DFT results

formula & symmetry & case & method & remark & result \\
\hline
cubic Sc2O3 & Ia-3 & zirconium replacing scandium, on the Sc site with 6 O neighbours at a mean 2.12 Å, net spin 1 μB at charge 0 and 0 μB at charge -1 & HISS + one-dimensional multiphonon theory with HSE06 coupling & one charge is never the lowest (negative U); such values missed their lab check badly, and real capture can be far faster & direct multiphonon capture cross-section at 300 K (electron capture at charge 0) 1e-15 cm² \\
zinc-blende ZnS & F-43m & interstitial hydrogen atom, net spin 0 μB at charge +1 and 1 μB at charge 0 & HISS + one-dimensional multiphonon theory with HSE06 coupling & a lower electronic state was found; one charge is never the lowest (negative U); one vibration describes it poorly; such values missed their lab check badly, and real capture can be far faster & direct multiphonon capture cross-section at 300 K (hole capture at charge 0) 9.3e-18 cm² \\
wurtzite AlN & P63mc & Ge on Al's site next to a vacancy of N, net spin 1 μB at charge +1 and 0 μB at charge 0 & DD-r²SCAN + one-dimensional multiphonon theory with HSE06 coupling & other routes probably dominate; such values missed their lab check badly, and real capture can be far faster & direct multiphonon capture cross-section at 300 K (electron capture at charge +1) 2.8e-21 cm² \\
rutile GeO2 & P42/mnm & Ir on Ge's site, net spin 1 μB at charge 0 and 0 μB at charge -1 & r²SCAN + one-dimensional multiphonon theory with HSE06 coupling & other routes probably dominate; such values missed their lab check badly, and real capture can be far faster & direct multiphonon capture cross-section at 300 K (electron capture at charge 0) 7.2e-24 cm²; direct multiphonon capture cross-section at 300 K (hole capture at charge -1) 1.1e-18 cm² \\
alpha-Al2O3 & R-3c & As on Al's site, net spin 1 μB at charge +1 and 0 μB at charge 0 & r²SCAN + one-dimensional multiphonon theory with HSE06 coupling & one charge is never the lowest (negative U); other routes probably dominate; such values missed their lab check badly, and real capture can be far faster & direct multiphonon capture cross-section at 300 K (electron capture at charge +1) 4.1e-22 cm² \\
cubic GaAs & - & molybdenum replacing gallium, net spin 1 μB at charge 0 and 0 μB at charge -1 & HSE06 + one-dimensional multiphonon theory & the spin is unsure; other routes probably dominate; depends on where the coupling is taken; such values missed their lab check badly, and real capture can be far faster & direct multiphonon capture cross-section at 300 K (electron capture at charge 0) 1.9e-20 cm²; direct multiphonon capture cross-section at 150 K (electron capture at charge 0) 2.7e-20 cm²; direct multiphonon capture cross-section at 450 K (electron capture at charge 0) 1.5e-20 cm²; direct multiphonon capture coefficient at 300 K (electron capture at charge 0) 9.2e-13 cm³/s; activation energy of the capture cross-section near 300 K (electron capture at charge 0) -0.01 eV \\
hexagonal GaN & - & interstitial fluorine atom complexed with phosphorus replacing nitrogen, net spin 1 μB at charge +2 and 0 μB at charge +1, in a metastable form at charge +1 & HSE06 + one-dimensional multiphonon theory & it has rearranged away from the named sites; one charge is never the lowest (negative U); other routes probably dominate; depends on where the coupling is taken; such values missed their lab check badly, and real capture can be far faster & direct multiphonon capture cross-section at 300 K (electron capture at charge +2) 7.5e-19 cm²; direct multiphonon capture cross-section at 150 K (electron capture at charge +2) 5.2e-19 cm²; direct multiphonon capture cross-section at 450 K (electron capture at charge +2) 1.6e-18 cm²; direct multiphonon capture coefficient at 300 K (electron capture at charge +2) 1.9e-11 cm³/s; activation energy of the capture cross-section near 300 K (electron capture at charge +2) 0.03 eV \\
Si-I & - & interstitial oxygen atom complexed with a substitutional zinc impurity, net spin 1 μB at charge -1 and 0 μB at charge -2 & HISS + one-dimensional multiphonon theory with HSE06 coupling & the pair isn't bound at some charges; one vibration describes it poorly; such values missed their lab check badly, and real capture can be far faster & direct multiphonon capture cross-section at 300 K (electron capture at charge -1) 3.4e-16 cm² \\
bixbyite In2O3 & - & oxygen monovacancy complexed with nitrogen replacing oxygen, net spin 1 μB at charge +2 and 0 μB at charge +1, in a metastable form at charge +2 & HSE06 + one-dimensional multiphonon theory & one charge is never the lowest (negative U); the host also self-traps holes; the repulsion is overstated; such values missed their lab check badly, and real capture can be far faster & direct multiphonon capture cross-section at 300 K (hole capture at charge +1) 2.2e-19 cm²; direct multiphonon capture cross-section at 150 K (hole capture at charge +1) 5.3e-21 cm²; direct multiphonon capture cross-section at 450 K (hole capture at charge +1) 1.1e-18 cm²; direct multiphonon capture coefficient at 300 K (hole capture at charge +1) 1.1e-12 cm³/s; activation energy of the capture cross-section near 300 K (hole capture at charge +1) 0.12 eV \\
monoclinic HfO2 & P2_1/c & silicon replacing hafnium complexed with carbon replacing oxygen, on the O site with 4 Hf neighbours at a mean 2.20 Å, net spin 0 μB at charge +2 and 1 μB at charge +1, in a metastable form at charge +2 & HSE06 + one-dimensional multiphonon theory & it has rearranged away from the named sites; one charge is never the lowest (negative U); from an extrapolated curve; other routes probably dominate; depends on where the coupling is taken; such values missed their lab check badly, and real capture can be far faster & direct multiphonon capture cross-section at 300 K (electron capture at charge +2) 5.2e-23 cm²; direct multiphonon capture cross-section at 150 K (electron capture at charge +2) 3.7e-24 cm²; direct multiphonon capture cross-section at 450 K (electron capture at charge +2) 9.4e-22 cm²; direct multiphonon capture coefficient at 300 K (electron capture at charge +2) 4.8e-16 cm³/s; activation energy of the capture cross-section near 300 K (electron capture at charge +2) 0.16 eV \\
hexagonal La2O3 & P-3m1 & Cr on La's site, net spin 3 μB at charge 0 and 4 μB at charge -1 & DD-r²SCAN + one-dimensional multiphonon theory with HSE06 coupling & one vibration describes it poorly; from an extrapolated curve; depends on where the coupling is taken; such values missed their lab check badly, and real capture can be far faster & direct multiphonon capture cross-section at 300 K (electron capture at charge 0) 6.2e-17 cm² \\
4H-SiC & P63mc & F on C's site next to a vacancy of C, on the hexagonal site of C and the quasi-cubic site of C, net spin 1 μB at charge +2 and 0 μB at charge +1, in a metastable form at charge +2 & HSE06 + one-dimensional multiphonon theory & it has rearranged away from the named sites; from an extrapolated curve; such values missed their lab check badly, and real capture can be far faster & direct multiphonon capture cross-section at 300 K (hole capture at charge +1) 4.2e-17 cm²; direct multiphonon capture cross-section at 150 K (hole capture at charge +1) 7.6e-18 cm²; direct multiphonon capture cross-section at 450 K (hole capture at charge +1) 8.4e-17 cm²; direct multiphonon capture coefficient at 300 K (hole capture at charge +1) 3.8e-10 cm³/s; activation energy of the capture cross-section near 300 K (hole capture at charge +1) 0.05 eV \\